Calculated properties

r2SCAN predicts that cubic Sn3Cu [Pm-3m] (remark: doubtful: it includes the strain energy of another functional's geometry) has a formation energy of 0.39 eV/atom.
SevenNet-0 (machine-learned potential) predicts that Na3InF6 [Fm-3m] has a formation energy of -2.56 eV/atom.
PBE gives tetragonal CrHf4N5 [I4/m] (remark: doubtful: it includes the strain energy of another functional's geometry) a formation energy of -1.60 eV/atom.
PBE gives orthorhombic Zn2Fe2Mn2Nd [Pmn2_1] a formation energy of 0.08 eV/atom.
LDA gives orthorhombic ordered HgS0.25Te0.5Se0.25 [Pmm2] a formation energy of -0.19 eV/atom.
LDA gives wurtzite tin monocarbide (started as wurtzite) (remark: doubtful: it includes the strain energy of another functional's geometry) a formation energy of 0.78 eV/atom.
vdW-DF-cx gives monoclinic MoTaAs2Cl2 [Cm] (remark: doubtful: it includes the strain energy of another functional's geometry) a formation energy of -0.47 eV/atom.
PET-OMat-S (machine-learned potential) gives hexagonal ordered Sn0.75Si0.25 [P6_3mc] a formation energy of 0.12 eV/atom.
RPBE gives tetragonal Ta2S5 [I4/mmm] (remark: doubtful: it includes the strain energy of another functional's geometry) a formation energy of -0.49 eV/atom.
PBE predicts that PbSi5C3Ge3 [P3m1] has a formation energy of 0.48 eV/atom.
PET-MAD-S 1.6 (machine-learned potential) predicts that orthorhombic SnRbCsClI5 [Imm2] has a formation energy of -1.29 eV/atom.
MACE-MPA-0 (machine-learned potential) gives KLaTi2O6 [P4/mmm] (started as Amm2) a formation energy of -3.20 eV/atom.
LDA gives tetragonal PbCs2GeI6 [P4/mmm] (remark: doubtful: it includes the strain energy of another functional's geometry) a formation energy of -1.27 eV/atom.
r2SCAN gives Fe3Co2Ni [P4/mmm] (remark: doubtful: it includes the strain energy of another functional's geometry) a formation energy of -0.14 eV/atom.
PBE predicts that C15 HfZn2 [Fd-3m] has a formation energy of -0.20 eV/atom.
PBEsol predicts that MnFe2PtB2 [Cmm2] has a formation energy of -0.20 eV/atom.
PBE gives MnHgPb [P-43m] a formation energy of 0.38 eV/atom.
PET-OMAD-S (machine-learned potential) predicts that SiGe9 [Cm] has a formation energy of 0.00 eV/atom.
MS2 gives tetragonal Ti2PbBaO6 [I4mm] (remark: doubtful: it includes the strain energy of another functional's geometry) a formation energy of -2.88 eV/atom.
optB88-vdW gives tetragonal Ni3Pt2PdSi6 [P4mm] a formation energy of -0.38 eV/atom.
rSCAN predicts that Tl4PbTe3 [I4/mcm] (remark: doubtful: it includes the strain energy of another functional's geometry) has a formation energy of -0.40 eV/atom.
PBE predicts that hexagonal Pt3Mn3SbP2 [P-6] has a formation energy of -0.24 eV/atom.
r2SCAN predicts that cubic hafnium dioxide [Fm-3m] has a formation energy of -3.85 eV/atom. Measurements on HfO2 (monoclinic, P21/c) find a formation enthalpy of -1144.7 kJ/mol (298 K).
PET-OMat-S (machine-learned potential) gives tetragonal Ag3PTe4 [I-42m] a formation energy of 0.00 eV/atom.